Calculated properties

1. gas-phase abstraction W((CH3)3CN)2(N(CH3)2)2 + CH3 → W(CH3C(CH2)(CH3)N)((CH3)3CN)(N(CH3)2)2 + CH4: PW6B95-D3(BJ)//ωB97X-D3(BJ) (remark: the same calculation in ωB97M-V missed its lab check on activation energies) ΔH‡ (298 K, doublet path, vs. separated reactants) 38.2 kJ/mol
2. gas-phase reaction between SiBr4 and GeH3 yielding SiBr3 and GeH3Br by abstraction: PW6B95-D3(BJ)//ωB97X-D3(BJ) (remark: the same calculation in ωB97M-V missed its lab check on activation energies) ΔH‡ (298 K, doublet path, vs. separated reactants) 26.1 kJ/mol
3. gas-phase proton-transfer reaction MoOCl3 + N2H4 → MoO(NH2NH)Cl2 + HCl: ωB97M-V//ωB97X-D3(BJ) (remark: this method missed its lab check on activation energies) ΔH‡ (298 K, doublet path, vs. separated reactants) -29.7 kJ/mol
4. gas-phase proton-transfer reaction SiHFI2 + HF → SiF2I2 + H2: PW6B95-D3(BJ)//ωB97X-D3(BJ) (remark: the same calculation in ωB97M-V missed its lab check on activation energies) enthalpic barrier at 298 K from infinitely separated reactants along the singlet reaction path 127.8 kJ/mol
5. gas-phase proton-transfer reaction Al(C2H5)(NH2)2 + NH3 → Al(NH2)3 + C2H6: r2SCAN-D4//ωB97X-D3(BJ) (remark: the same calculation in ωB97M-V missed its lab check on activation energies) enthalpic barrier at 298 K from infinitely separated reactants along the singlet reaction path 23.1 kJ/mol
6. gas-phase protolysis MoH2Cp2 + CH3CH(CH3)OH → MoH(CH3CH(CH3)O)Cp2 + H2: ωB97M-V//ωB97X-D3(BJ) (remark: this method missed its lab check on activation energies) enthalpic barrier at 298 K from infinitely separated reactants along the singlet reaction path 230.1 kJ/mol
7. the gas-phase reaction WF6 + Si(OH)(OSiH3)3 → W(OH)F5 + SiF(OSiH3)3, second reactant: a molecular model of a lone silanol; surface modeled: silica: PW6B95-D3(BJ)//ωB97X-D3(BJ) (remark: not checked against measurements; a lower saddle may exist) enthalpic barrier at 298 K from infinitely separated reactants along the singlet reaction path 47.6 kJ/mol
8. gas-phase protolysis SiH(N(CH3)2)3 + CH3SH → SiH(N(CH3)2)2(SCH3) + HN(CH3)2: ωB97M-V//ωB97X-D3(BJ) (remark: this method missed its lab check on activation energies; part of the path wasn't followed, so the barrier may be higher) enthalpic barrier at 298 K from infinitely separated reactants along the singlet reaction path 67.2 kJ/mol
9. gas-phase proton-transfer reaction TiCl4 + HBr → TiBrCl3 + HCl: PW6B95-D3(BJ)//ωB97X-D3(BJ) (remark: the same calculation in ωB97M-V missed its lab check on activation energies) enthalpic barrier at 298 K from infinitely separated reactants along the singlet reaction path 50.9 kJ/mol
10. the gas-phase ligand exchange HfH2F2 + SiH4 → HfH3F + SiH3F: PBE0-D3(BJ)//ωB97X-D3(BJ) (remark: not checked against measurements; the saddle lies below the separated products) enthalpic barrier at 298 K from infinitely separated reactants along the singlet reaction path 95.3 kJ/mol
11. the gas-phase protolysis ZrF3I + HI → ZrF2I2 + HF: r2SCAN-D4//ωB97X-D3(BJ) (remark: the same calculation in ωB97M-V missed its lab check on activation energies; the saddle lies below the separated products) enthalpic barrier at 298 K from infinitely separated reactants along the singlet reaction path 21.6 kJ/mol
12. gas-phase proton-transfer reaction MoO(OH)3Cl + H2O → MoO(OH)4 + HCl: PBE0-D3(BJ)//ωB97X-D3(BJ) (remark: the same calculation in ωB97M-V missed its lab check on activation energies; the saddle lies below the separated products) enthalpic barrier at 298 K from infinitely separated reactants along the singlet reaction path 1.5 kJ/mol
13. gas-phase abstraction SiH(N(CH3)2)3 + NH2 → SiH(N(CH2)(CH3))(N(CH3)2)2 + NH3: PBE0-D3(BJ)//ωB97X-D3(BJ) (remark: the same calculation in ωB97M-V missed its lab check on activation energies) ΔH‡ (298 K, doublet path, vs. separated reactants) -8.4 kJ/mol
14. gas-phase protolysis of the iridium precursor Ir(acac)(cod) by H2O2 to give Ir(OOH)(cod) + Hacac (enol), Hacac: acetylacetone (enol), acac: acetylacetonate, cod: 1,5-cyclooctadiene: PW6B95-D3(BJ)//ωB97X-D3(BJ) (remark: the same calculation in ωB97M-V missed its lab check on activation energies; the saddle lies below the separated products) enthalpic barrier at 298 K from infinitely separated reactants along the singlet reaction path 40.4 kJ/mol
15. gas-phase proton-transfer reaction BBr3 + CH3C(O)OH → BBr2OC(CH3)(O) + HBr: CCSD(T)//ωB97X-D3(BJ) (remark: the same calculation in ωB97M-V missed its lab check on activation energies; its basis overbinds saddles with such heavy atoms, so the barrier is probably too low) enthalpic barrier at 298 K from infinitely separated reactants along the singlet reaction path -21.3 kJ/mol
16. gas-phase addition of H2S to WOF4 to form W(OH)(SH)F4: PW6B95-D3(BJ)//ωB97X-D3(BJ) (remark: not checked against measurements) enthalpic barrier at 298 K from infinitely separated reactants along the singlet reaction path 103.3 kJ/mol
17. ligand-exchange reaction SiH2I2 + Si(CH3)3[N(CH3)2] → SiH2IN(CH3)2 + SiI(CH3)3 in the gas phase: PW6B95-D3(BJ)//ωB97X-D3(BJ) (remark: not checked against measurements) enthalpic barrier at 298 K from infinitely separated reactants along the singlet reaction path 80.5 kJ/mol
18. gas-phase reaction between Nb(CH3)3Cl2 and CH3 yielding Nb(CH2)(CH3)2Cl2 and CH4 by abstraction: ωB97M-V//ωB97X-D3(BJ) (remark: this method missed its lab check on activation energies) ΔH‡ (298 K, doublet path, vs. separated reactants) 35.2 kJ/mol
19. the gas-phase protolysis MoH2Cp2 + (CH3)2NNH2 → MoH(CH3N(CH3)NH)Cp2 + H2: PW6B95-D3(BJ)//ωB97X-D3(BJ) (remark: the same calculation in ωB97M-V missed its lab check on activation energies) enthalpic barrier at 298 K from infinitely separated reactants along the singlet reaction path 254.8 kJ/mol
20. gas-phase proton-transfer reaction ReF6 + H2O2 → Re(OOH)F5 + HF: PBE0-D3(BJ)//ωB97X-D3(BJ) (remark: the same calculation in ωB97M-V missed its lab check on activation energies; strong spin-orbit coupling is left out) ΔH‡ (298 K, doublet path, vs. separated reactants) 52.2 kJ/mol
21. gas-phase proton-transfer reaction SiH2Br2 + H2 → SiH3Br + HBr: ωB97M-V//ωB97X-D3(BJ) (remark: this method missed its lab check on activation energies) enthalpic barrier at 298 K from infinitely separated reactants along the singlet reaction path 209.5 kJ/mol
22. insertion reaction SiH2I2 + SiF2 → SiH2ISiF2I in the gas phase: CCSD(T)//ωB97X-D3(BJ) (remark: the same calculation in ωB97M-V missed its lab check on activation energies; its basis overbinds saddles with such heavy atoms, so the barrier is probably too low) enthalpic barrier at 298 K from infinitely separated reactants along the singlet reaction path 57.0 kJ/mol
23. gas-phase ligand swap Ti(CH3CH(CH3)O)4 + SiH2Cl2 → Ti(CH3CH(CH3)O)3Cl + SiH2ClOCH(CH3)2: ωB97M-V//ωB97X-D3(BJ) (remark: not checked against measurements) enthalpic barrier at 298 K from infinitely separated reactants along the singlet reaction path -3.7 kJ/mol
24. gas-phase proton-transfer reaction Ta(CH3)3Cl2 + CH3CH2OH → Ta(CH3CH2O)(CH3)3Cl + HCl: r2SCAN-D4//ωB97X-D3(BJ) (remark: the same calculation in ωB97M-V missed its lab check on activation energies) enthalpic barrier at 298 K from infinitely separated reactants along the singlet reaction path 3.8 kJ/mol
25. homogeneous gas reaction in which SiBr4 and SiCl4 swap ligands to yield SiBr3Cl and SiBrCl3: r2SCAN-D4//ωB97X-D3(BJ) (remark: not checked against measurements) enthalpic barrier at 298 K from infinitely separated reactants along the singlet reaction path 210.1 kJ/mol
26. gas-phase silylation MoO2(acac)2 + SiH2Cl2 → MoO2(SiHCl2)(acac) + Hacac, Hacac: acetylacetone (enol), acac: acetylacetonate: PW6B95-D3(BJ)//ωB97X-D3(BJ) (remark: not checked against measurements) enthalpic barrier at 298 K from infinitely separated reactants along the singlet reaction path 177.2 kJ/mol
27. the gas-phase reaction MoCp2 + SiH3NHSiH3 → MoH(N(SiH3)2)Cp2, second reactant: a molecular model of an imide bridge; surface modeled: silicon nitride: PW6B95-D3(BJ)//ωB97X-D3(BJ) (remark: not checked against measurements) enthalpic barrier at 298 K from infinitely separated reactants along the singlet reaction path 27.9 kJ/mol
28. gas-phase proton-transfer reaction Ga(CH3O)2(CH3) + CH3OH → Ga(CH3O)3 + CH4: PBE0-D3(BJ)//ωB97X-D3(BJ) (remark: the same calculation in ωB97M-V missed its lab check on activation energies) enthalpic barrier at 298 K from infinitely separated reactants along the singlet reaction path 58.9 kJ/mol
29. gas-phase proton-transfer reaction RuO(OH)F3 + H2O → RuO(OH)2F2 + HF: r2SCAN-D4//ωB97X-D3(BJ) (remark: the same calculation in ωB97M-V missed its lab check on activation energies) enthalpic barrier at 298 K from infinitely separated reactants along the singlet reaction path -8.0 kJ/mol
30. the gas-phase ligand exchange WH3F3 + SiH4 → WH4F2 + SiH3F: CCSD(T)//ωB97X-D3(BJ) (remark: not checked against measurements; its basis overbinds saddles with such heavy atoms, so the barrier is probably too low) enthalpic barrier at 298 K from infinitely separated reactants along the singlet reaction path 34.4 kJ/mol
31. gas-phase proton-transfer reaction SiHCl3 + CH3CH2OH → SiHCl2OCH2CH3 + HCl: r2SCAN-D4//ωB97X-D3(BJ) (remark: the same calculation in ωB97M-V missed its lab check on activation energies; part of the path wasn't followed, so the barrier may be higher) enthalpic barrier at 298 K from infinitely separated reactants along the singlet reaction path 34.0 kJ/mol
32. gas-phase protolysis Si(CH3)2(N(CH3)2)(NH2) + NH3 → Si(CH3)(N(CH3)2)(NH2)2 + CH4: CCSD(T)//ωB97X-D3(BJ) (remark: the same calculation in ωB97M-V missed its lab check on activation energies) enthalpic barrier at 298 K from infinitely separated reactants along the singlet reaction path 198.5 kJ/mol